{"formula": "gas-phase adduct of Ta(CH₃O)₅ with N₂H₄ preceding protonolysis to Ta(NH₂NH)(CH₃O)₄ and CH₃OH", "case": "spin multiplicity 1", "xc": "PBE0-D3(BJ)//ωB97X-D3(BJ)", "remark": "not checked against measurements", "relative enthalpy at 298 K (vs. separated reactants) [kJ mol⁻¹]": -77.0}
{"formula": "an intermediate of the gas-phase oxidative addition IrCl3 + SiH2Cl2 → IrH(SiHCl2)Cl3", "case": "triplet, with both the old and the new bonds", "xc": "r²SCAN-D4//ωB97X-D3(BJ)", "remark": "not checked against measurements; strong spin-orbit coupling is left out", "relative enthalpy at 298 K (vs. separated reactants) [kJ mol⁻¹]": -86.1}
{"formula": "pre-reaction complex for the gas-phase abstraction reaction Ta(CH₃O)₅ + NH₂ → Ta(CH₃O)₄(HCHO) + NH₃", "case": "doublet state", "xc": "ωB97M-V//ωB97X-D3(BJ)", "remark": "not checked against measurements", "relative enthalpy at 298 K (vs. separated reactants) [kJ mol⁻¹]": -52.6}
{"formula": "product complex of the gas-phase ligand exchange Ta(N(CH3)2)5 + Al(CH3)3 → Ta(N(CH3)2)4(CH3) + Al(N(CH3)2)(CH3)2", "case": "spin multiplicity 1", "xc": "PBE0-D3(BJ)//ωB97X-D3(BJ)", "remark": "not checked against measurements", "relative enthalpy at 298 K (vs. separated reactants) [kJ mol⁻¹]": -78.9}
{"formula": "reactant complex of the gas-phase oxidative addition Ir(C2H4)(acac) + HI → IrH(C2H4)(acac)I", "case": "singlet; acac: acetylacetonate", "xc": "ωB97M-V//ωB97X-D3(BJ)", "remark": "not checked against measurements", "relative enthalpy at 298 K (vs. separated reactants) [kJ mol⁻¹]": -110.5}
{"formula": "reactant complex of the gas-phase ligand exchange NbCp(CO)4 + Al(CH3)3 → Nb(CH3)(CO)4 + Al(CH3)2Cp", "case": "spin multiplicity 1", "xc": "r²SCAN-D4//ωB97X-D3(BJ)", "remark": "not checked against measurements", "relative enthalpy at 298 K (vs. separated reactants) [kJ mol⁻¹]": -21.3}
{"formula": "intermediate of the gas-phase ligand exchange Ti(N(CH3)2)2Cl2 + AlH3 → TiH(N(CH3)2)2Cl + AlH2Cl", "case": "singlet state, old and new bonds both present", "xc": "ωB97M-V//ωB97X-D3(BJ)", "remark": "not checked against measurements", "relative enthalpy at 298 K (vs. separated reactants) [kJ mol⁻¹]": -90.5}
{"formula": "gas-phase adduct of SiCl₂(OH)₂ with H₂O preceding protonolysis to SiCl(OH)₃ and HCl", "case": "spin multiplicity 1", "xc": "PW6B95-D3(BJ)//ωB97X-D3(BJ)", "remark": "not checked against measurements", "relative enthalpy at 298 K (vs. separated reactants) [kJ mol⁻¹]": -27.8}